Task: estimate the DD-r2SCAN + one-dimensional multiphonon theory with HSE06 coupling result for N_O–v_Zn in indium gallium zinc oxide [No. 10] (cation-ordered structure, O site coordinated by 2 Ga + 2 Zn (mean distance 1.99 Å), total magnetic moment 2 μB for q = +1 and 1 μB for q = 0) (remark: one charge is never the lowest (negative U); from an extrapolated curve; such values missed their lab check badly, and real capture can be far faster).
Answer: direct multiphonon capture cross-section at 300 K (hole capture at charge 0) 8.4e-22 cm²

Q: What does HISS + one-dimensional multiphonon theory with HSE06 coupling give for the point defect Cu_Ti in tetragonal strontium titanium oxide (total magnetic moment 1 μB for q = +2 and 0 μB for q = +1) (remark: a lower electronic state was found; the carrier changes its orbital on the way; depends on the cell's size; may include a distortion of the host itself; from an extrapolated curve; other routes probably dominate; such values missed their lab check badly, and real capture can be far faster)?
A: The direct multiphonon capture cross-section at 300 K (hole capture at charge +1) is 1.1e-17 cm².

Task: estimate the HISS + one-dimensional multiphonon theory with HSE06 coupling result for the point defect Ru_In in cubic indium sesquioxide (In site in a shell of 6 O, mean radius 2.18 Å, charge states +2 and +1 with net moments of 3 μB and 2 μB respectively) (remark: from an extrapolated curve; other routes probably dominate; depends on where the coupling is taken; such values missed their lab check badly, and real capture can be far faster).
Answer: direct multiphonon capture cross-section at 300 K (electron capture at charge +2) 1.4e-18 cm²

Q: What does r2SCAN + one-dimensional multiphonon theory with HSE06 coupling give for the point defect v_Ge in α-quartz germanium oxide (net magnetization 0 μB (q = 0), 1 μB (q = -1), metastable geometry for q = -1) (remark: one charge is never the lowest (negative U); from an extrapolated curve; such values missed their lab check badly, and real capture can be far faster)?
A: The direct multiphonon capture cross-section at 300 K (electron capture at charge 0) is 8e-19 cm².

Q: What does r2SCAN + one-dimensional multiphonon theory with HSE06 coupling give for F_O–v_O in corundum (aluminium oxide) (total magnetic moment 1 μB for q = +2 and 0 μB for q = +1) (remark: the pair isn't bound at some charges; other routes probably dominate; such values missed their lab check badly, and real capture can be far faster)?
A: The direct multiphonon capture cross-section at 300 K (electron capture at charge +2) is 7.4e-22 cm² and the direct multiphonon capture cross-section at 300 K (hole capture at charge +1) is 2.2e-23 cm².

Task: estimate the DD-r2SCAN + one-dimensional multiphonon theory with HSE06 coupling result for C_O–Sn_Hf in monoclinic hafnium dioxide [No. 14] (3-fold Hf-coordinated O site, mean distance 2.08 Å, total magnetic moment 2 μB for q = 0 and 1 μB for q = -1, metastable configuration for q = -1) (remark: one charge is never the lowest (negative U); the spin is unsure; such values missed their lab check badly, and real capture can be far faster).
Answer: direct multiphonon capture cross-section at 300 K (electron capture at charge 0) 9.1e-24 cm²

Task: estimate the HSE06 + one-dimensional multiphonon theory result for S on O's site in HfZrO4 [Pc] (on the O site with 2 Hf + 1 Zr neighbours at a mean 2.11 Å, net spin 0 μB at charge +4 and 1 μB at charge +3, in a metastable form at charge +4) (remark: it has rearranged away from the named sites; one charge is never the lowest (negative U); other routes probably dominate; depends on where the coupling is taken; such values missed their lab check badly, and real capture can be far faster).
Answer: direct multiphonon capture cross-section at 300 K (electron capture at charge +4) 1.2e-24 cm², direct multiphonon capture cross-section at 450 K (electron capture at charge +4) 6.1e-24 cm² and direct multiphonon capture coefficient at 300 K (electron capture at charge +4) 1.1e-17 cm³/s

Q: What does HSE06 + one-dimensional multiphonon theory give for Nᵢ–Oᵢ in elemental silicon (total magnetic moment 0 μB for q = +1 and 1 μB for q = 0) (remark: one charge is never the lowest (negative U); one vibration describes it poorly; from an extrapolated curve; other routes probably dominate; such values missed their lab check badly, and real capture can be far faster)?
A: The direct multiphonon capture cross-section at 300 K (electron capture at charge +1) is 1.8e-16 cm², the direct multiphonon capture cross-section at 150 K (electron capture at charge +1) is 4.3e-19 cm², the direct multiphonon capture cross-section at 450 K (electron capture at charge +1) is 1.2e-15 cm², the direct multiphonon capture coefficient at 300 K (electron capture at charge +1) is 3.7e-09 cm³/s and the activation energy of the capture cross-section near 300 K (electron capture at charge +1) is 0.15 eV.

Q: What does DD-r2SCAN + one-dimensional multiphonon theory with HSE06 coupling give for S on O's site next to a vacancy of O in beta-Ga2O3 [C2/m] (on the O site with 3 Ga neighbours at a mean 1.91 Å and the O site with 4 Ga neighbours at a mean 2.01 Å, net spin 0 μB at charge +2 and 1 μB at charge +1, in a metastable form at charge +1) (remark: one charge is never the lowest (negative U); from an extrapolated curve; near or past the s-wave limit, so it only shows fast capture; such values missed their lab check badly, and real capture can be far faster)?
A: The direct multiphonon capture cross-section at 300 K (electron capture at charge +2) is 1e-11 cm².

Task: estimate the DD-r2SCAN + one-dimensional multiphonon theory with HSE06 coupling result for Si_C–Fᵢ in 4H-carborundum (cubic-like C lattice site (k), N↑ − N↓ = 1 at charge +2 and 0 at charge +1 (moments in μB), local-minimum but not lowest-energy structure at charge +2) (remark: one charge is never the lowest (negative U); such values missed their lab check badly, and real capture can be far faster).
Answer: direct multiphonon capture cross-section at 300 K (hole capture at charge +1) 5.1e-17 cm²

Task: estimate the HSE06 + one-dimensional multiphonon theory result for Pd on Mg's site in MgO [Fm-3m] (net spin 2 μB at charge 0 and 1 μB at charge -1) (remark: from an extrapolated curve; depends on where the coupling is taken; such values missed their lab check badly, and real capture can be far faster).
Answer: direct multiphonon capture cross-section at 300 K (electron capture at charge 0) 2.8e-16 cm², direct multiphonon capture cross-section at 150 K (electron capture at charge 0) 2.8e-16 cm², direct multiphonon capture cross-section at 450 K (electron capture at charge 0) 3.6e-16 cm², direct multiphonon capture coefficient at 300 K (electron capture at charge 0) 5.5e-09 cm³/s and activation energy of the capture cross-section near 300 K (electron capture at charge 0) 0.01 eV

Q: What does HSE06 + one-dimensional multiphonon theory give for the point defect Mn_Zr in m-zirconium oxide (total magnetic moment 3 μB for q = 0 and 4 μB for q = -1) (remark: the host also self-traps holes; other routes probably dominate; depends on where the coupling is taken; such values missed their lab check badly, and real capture can be far faster)?
A: The direct multiphonon capture cross-section at 300 K (hole capture at charge -1) is 8.3e-16 cm², the direct multiphonon capture cross-section at 150 K (hole capture at charge -1) is 1e-15 cm², the direct multiphonon capture cross-section at 450 K (hole capture at charge -1) is 8.9e-16 cm², the direct multiphonon capture coefficient at 300 K (hole capture at charge -1) is 5.3e-09 cm³/s and the activation energy of the capture cross-section near 300 K (hole capture at charge -1) is 0.00 eV.